* PtCoSi4 (R-3m): r2SCAN formation energy -0.42 eV per atom
* ScAsSb (P4/nmm): PBEsol density 6.122 g/cm³, mean distance to the nearest neighbour 2.740 Å, lattice constant a 4.078 Å, lattice constant c 7.883 Å, mean distance from the Sc site to its 9 nearest neighbours 3.016 Å
* Na2Zn2BiAs (P-4m2): PBEsol formation energy -0.13 eV per atom
* Sc2Cu2Al2InSn (Cmmm), +2.25% biaxial strain in the (100) plane: HSE06 calculated band gap 0.00 eV
* Ni7PtSn8 (P-3m1): SG4 density of states within about 0.4 eV of the Fermi level 0.458 states/eV per atom
* cubic Bi2Sn2O7, (110) biaxial strain, ε = +1%: HSE06 density 8.449 g/cm³, mean distance to the nearest neighbour 2.129 Å, shortest distance from Bi to its first shell of neighbours 2.301 Å, longest distance from Bi to its first shell of neighbours 2.620 Å, strain normal to the (110) plane -0.835 %
* Lu2Te3 (R-3m): r2SCAN mean electron effective mass 0.37 electron masses
* CaAgBi (P-6m2): GAM (remark: doubtful: it relaxed to a cell whose proportions differ from the given one's by over 8%) calculated band gap 0.00 eV
* Ag2HgSiSeTe3 (Cm), Cm ordering, 50% unlike pairs: TPSS (remark: doubtful: it includes the strain energy of another functional's geometry) energy relative to the Cm order with 67% unlike pairs 78.67 meV/atom
* BeCdO2 (I-42d): PBEsol+U calculated smallest direct gap 1.470 eV
* Hf2RuGe2 (P4/mbm): LDA (VWN) density of states within about 0.2 eV of the Fermi level 0.314 states/eV per atom
* La4IrRh3Au2 (Cm), +1.5% uniaxial strain along [100]: r2SCAN density of states within about 0.2 eV of the Fermi level 0.653 states/eV per atom, energy relative to the unstrained cell 1.053 meV/atom, uniaxial stress, positive in tension 0.933 GPa